1. Sr4IrZn3 (Pmm2), 193Ir Mössbauer effect: r2SCAN isomer shift against Ir metal (Ir) 1.57 mm/s
2. BaAg7Zn5 (Imm2): r2SCAN nearest neighbours (Zn–Zn) 2.61 Å, nearest neighbours (Ag–Zn) 2.72 Å, nearest neighbours (Ag–Ag) 2.79 Å, nearest neighbours (Ba–Ag) 3.33 Å